Crystal & Space group & Case & Theory & Remark & Defect formation energy [eV] \\
\hline
monoclinic Sn$_{4}$GeSi$_{9}$ & Cm, monoclinic & neutral interstitial O, supercell size: 42 atoms, reference: pure elements & LDA & doubtful: it includes the strain energy of another functional's geometry & -3.12 \\
trigonal Fe$_{2}$Cu$_{2}$Sr$_{3}$As$_{4}$ & P$\bar{3}$m1, trigonal & neutral Sr monovacancy (next to 6 As, 3 Cu and 3 Fe), supercell size: 33 atoms, reference: pure elements & HSE06 & doubtful: it includes the strain energy of another functional's geometry & 3.65 \\
rhombohedral Ga$_{3}$In$_{4}$N$_{7}$ & R3m, rhombohedral & neutral In on the Ga site (site 1 of 3), supercell size: 42 atoms, reference: pure elements & PBEsol & - & 0.85 \\
tetragonal Si$_{7}$C$_{3}$ & I$\bar{4}$m2, tetragonal & neutral C monovacancy (site 2 of 2), carbon-rich, 50 atoms/cell & PET-OMat-S (machine-learned potential) & - & 3.45 \\
tetragonal Pd$_{4}$La$_{2}$Ge$_{3}$As & P4mm, tetragonal & neutral La monovacancy (next to 4 As, 4 Ge and 8 Pd), supercell size: 30 atoms, reference: pure elements & r²SCAN+SOC & doubtful: it includes the strain energy of another functional's geometry & 4.68 \\
orthorhombic Ca$_{2}$MgSbBi & Cmc2$_{1}$, orthorhombic & neutral Sb monovacancy, supercell size: 30 atoms, reference: pure elements & optB86b-vdW & doubtful: it includes the strain energy of another functional's geometry & 3.53 \\
Ta5Si3N & P63/mcm & neutral Ta vacancy (17-fold site), 36-atom cell, from the pure elements & GAM & doubtful: it includes the strain energy of another functional's geometry & 4.24 \\
Ta3Ir5 & Cmmm & neutral Ir-on-Ta antisite (next to 10 Ir and 2 Ta), 32-atom cell, Ir-rich & HSE06 & doubtful: it includes the strain energy of another functional's geometry & -0.79 \\